DFT results

monoclinic HgGe2O5 [C2/c, #15]
functional: r²SCAN
formation energy: -1.4 eV atom⁻¹

rhombohedral Bi4Rh3NiHf3Lu [R3m, #160]
functional: r2SCAN+rVV10
formation energy: -0.7 eV atom⁻¹

tetragonal BeCu2SiSe4 [I-4, #82]
functional: GGA-PBEsol
formation energy: -0.4 eV atom⁻¹

monoclinic Al9Mg5YC10 [Cm, #8]
functional: r2SCANh
formation energy: -0.2 eV atom⁻¹

trigonal AlSc6B8O3 [P-3m1, #164]
functional: r²SCAN
formation energy: -1.6 eV atom⁻¹

rhombohedral RuBiF6 [R-3, #148]
functional: r²SCAN
formation energy: -2.2 eV atom⁻¹

Ba3Zn7O10 [Cmc21]
functional: r²SCAN
formation energy: -2.0 eV atom⁻¹

AlB2-type WB2 [P6/mmm], no spin
functional: r²SCAN
formation energy: 0.0 eV atom⁻¹

cubic PtNi6O8 [Fm-3m, #225]
functional: r2SCAN+U
formation energy: -1.1 eV atom⁻¹

monoclinic ScSe2 [C2/m, #12]
functional: r²SCAN
formation energy: -1.6 eV atom⁻¹

Si3C2S2 [P-4m2]
functional: r2SCAN+D4
formation energy: -0.4 eV atom⁻¹

LiNiH3 [Pm-3m]
functional: r²SCAN
formation energy: -0.3 eV atom⁻¹